Simulation summary

Within LAK on r²SCAN geometries, an O atom (bonded to 1 Ga and 2 Zn; 3.48 Å from the defect) at an O vacancy (charge +2; the missing O was bonded to 1 In and 3 Zn; nearest metals In at 2.2 Å, Zn at 2.3 Å, Zn at 2.4 Å, Zn at 2.5 Å and Ga at 3.6 Å) in amorphous InGaZnO4 of low density (5.24 g/cm³) (remark: such values missed their lab check; a learned potential made the glass; includes a lasting rearrangement of the glass) is found to have a NQCC C_Q for ¹⁷O of 4.35 MHz.